formula, case, theory, remark, energy measured from that of the polar phase [meV per 4-atom cell]
one-monolayer-thick SnS nanosheet adopting the SnS structure type, "at +2% strain along the armchair axis with the other axis held, in a form that is relaxed from a start with the two planes slid opposite ways, and the metals close together between the chalcogens, on the polar form's lattice", LDA, not checked against measurements, 422.87
"an SnS-type monolayer of SiGeSeTe (Si and Se above, Ge and Te below)", "in a form with no polar shift, on the polar form's lattice", LDA, "not checked against measurements; the gap closes away from the polar form, so it's sensitive to the k-mesh; the gap closes, so it's sensitive to the k-mesh", 112.56
SnS-type SnGeSSe monolayer with an upper Ge–Se sublayer and a lower Sn–S sublayer, "off-centring reoriented along the zigzag axis, fixed polar-form cell", r2SCAN+rVV10, not checked against measurements, 294.94